DFT results

## CH<sub>3</sub>CHC adsorbate on Al<sub>3</sub>Ta(110), Al-terminated
r²SCAN+rVV10//rev-vdW-DF2 results
remark: the same calculation in rev-vdW-DF2 missed its lab check
energy of formation from CH<sub>4</sub>(g) and H<sub>2</sub>(g): 3.35 eV

## P21/c monoclinic phase of HfO<sub>2</sub> with Ce dopants occupying 9.38% of cation sites, stress-free, Hf<sub>29</sub>Ce<sub>3</sub>O<sub>64</sub> SQS supercell, one configuration
HSE06 hybrid DFT results
remark: not checked against measurements
pseudocubic short-axis length: 5.172 Å
second-longest pseudocubic lattice parameter: 5.196 Å
longest pseudocubic lattice constant: 5.348 Å